DFT results

[r²SCAN] Cu3MoAsSe3 (R3m): total magnetic moment per atom = 0.00 μB/atom
[r²SCAN+rVV10] Sr14Sn3As12 (R3): total magnetic moment per atom = 0.00 μB/atom
[r²SCAN] NaTbS2 (R-3m) (remark: 4f moments left out): total magnetic moment per atom = 0.00 μB/atom
[r²SCAN+D4] Bi2OS2 (Cmcm): total magnetic moment per atom = 0.00 μB/atom
[r²SCAN] SnGe15Si8 (P-42m): total magnetic moment per atom = 0.00 μB/atom
[HSE] Cu2ZnSiTeS3 (Cm): total magnetic moment per atom = 0.00 μB/atom
[r²SCAN] LaMgSn (Pnma): total magnetic moment per atom = 0.26 μB/atom
[r²SCAN] SrPdO3 (Pbca): total magnetic moment per atom = 0.00 μB/atom
[r²SCAN] Hf3SnO7 (Pca21): total magnetic moment per atom = 0.00 μB/atom
[r²SCAN] RbUN2F (P4/mmm): total magnetic moment per atom = 0.00 μB/atom
[r²SCAN] W4Re (I4/m): total magnetic moment per atom = 0.00 μB/atom
[r²SCAN] BaZnGe (P-6m2): total magnetic moment per atom = 0.00 μB/atom